Simulation summary

According to derived from HSE06, and from the study of doping limits (r2SCAN+rVV10, against HSE06's band edges), Na2SnS3 (#12) has an energy span from the hole-doping limit to the electron-doping limit of 2.01 eV.